Computed values

Crystal, System, Functional, Remark, Result
"Si(100)-(2×1), with one H on each dimer atom", "etch step (*Si)2(*SiH)SiH + HF(g) + NH3(g) → (*Si)2(*SiH)SiF + H2(g) + NH3(g) (HF replacing H, with NH3 as the proton's relay), 1.18 nm² cell", rev-vdW-DF2//r2SCAN+rVV10, r2SCAN+rVV10 missed its lab check on barriers; a barrierless path may exist; a higher saddle may lie on the way; the saddle covers only a later part of the step, activation barrier relative to the adsorbed state 0.52 eV; energy of the transition state relative to the isolated reactants -0.35 eV
otherwise H-covered Si(001)-2×1, "reaction SiH2CH3* → SiH* + CH4(g) (elimination from an adsorbed fragment; the group's CH3 leaves with one of its own H atoms) at the two atoms of one dimer (Ge-SiH2CH3 and Ge-H), 2.36 nm² cell", transition-state theory on r2SCAN+rVV10, not checked against measurements, log10[k(400 °C)/s⁻¹] -7.3; log10[k(600 °C)/s⁻¹] -2.6; log10[k(800 °C)/s⁻¹] 0.4; log10[k(1000 °C)/s⁻¹] 2.4
Ta((CH3)3CN)(CH3NCH2)(N(CH3)2)2 adsorbed on Al-terminated Al3Ta(110), -, RPBE//rev-vdW-DF2, the same calculation in rev-vdW-DF2 missed its lab check, "E_form using solid Ta and CH4, NH3 and H2 gases as references 10.24 eV"
N at the coincidence interface of Rh(111) with N-terminated WC-type TaN(0001), "one solute per 1.00 nm² of interface, lattice-matched at 16:13 surface cells with a 13.9° twist, mismatch strain of 1.5% and 1.5% taken up by TaN", GGA-PBEsol, "the same calculation in r2SCAN missed its lab check; an idealized interface, with no sites tried inside the TaN; the fracture surfaces are metastable", "Rice-Wang embrittlement energy per solute atom, signed negative for embrittlers and positive for cohesion enhancers, solute ending up on the Rh fracture surface -2.23 eV"
"GaN:Ca,Ta (4.17 and 2.08 cat%, respectively), layered hexagonal structure with the layers fixed flat", "fully relaxed, single Ga45Ca2TaN48 SQS", LDA, not checked against measurements, energy relative to the wurtzite phase 416.8 meV per formula unit
amorphous Ga-Zn-O with Ga:Zn = 5:1, "O atom (neighbours Ga at 1.87 Å (which has 3 O), Ga at 1.89 Å (5 O), Ga at 1.89 Å (5 O); 2.86 Å from the defect) at an O vacancy holding one H (charge 0; as H on metal; the missing O was bonded to 2 Ga and 1 Zn; nearest metals Ga at 1.6 Å, Ga at 1.8 Å, Zn at 2.2 Å, Ga at 2.9 Å and Ga at 3.1 Å)", r²SCAN, a learned potential made the glass; it may ionize in a larger cell; this form is never the stable one in HSE06, s contribution to the local spin moment in the PAW sphere 0.007 electrons; α minus β p-electron population in the atom's PAW sphere 0.063 electrons
monolayer WS2, "etch step ClF3(g) → ClF2 (near the surface, with no covalent bond to it) + F (on 1 S), where the ClF2 is held as an anion (ClF3 breaking its Cl-F bond), supercell cross-section 1.39 nm²", HSE06-D3(BJ)//r2SCAN+rVV10, not checked against measurements, activation barrier relative to the adsorbed reactants 0.77 eV; E(TS) − E(separated reactants) 0.44 eV; energy barrier for the reverse reaction 0.69 eV; ΔE‡_overall (maximum of E_j − E_i with state j after state i) 0.77 eV
D513 Cu2Al3(11-20) with one adsorbed F atom per cell, 142 Å² surface cell, LAK + Boltzmann transport, the same calculation in r2SCAN missed its lab check on pure metals; a wider cell would probably scatter more, "drift-momentum loss fraction 1 − p on electron scattering (specular = 0) 0.432; (ρ_film − ρ_0)·t/2 for a thick film with two identical surfaces, averaged over current directions 12.28 μΩ cm nm; thickness-normalised excess resistivity Δρ·d for one surface of a thick film, current in the [0001] direction 16.02 μΩ cm nm; thickness-normalised excess resistivity Δρ·d for one surface of a thick film, current in the [1-100] direction 8.48 μΩ cm nm; σ_diff per defect 15.4 Å²; Δ(ρd) at 1 defect/nm², relative to the clean surface 4.38 μΩ cm nm"